First-principles data

amorphous form of InGaZnO4, Ga atom (bonded to 4 O; 3.87 Å from the defect) at an O vacancy (charge 0; the missing O was bonded to 1 In, 1 Ga and 2 Zn; nearest metals In at 1.7 Å, Zn at 1.9 Å, Zn at 2.1 Å, Ga at 2.6 Å and In at 3.3 Å) by HSE06 on r2SCAN geometries (remark: such values missed their lab check; a learned potential made the glass) → ⁷¹Ga quadrupolar coupling constant C_Q 25.8 MHz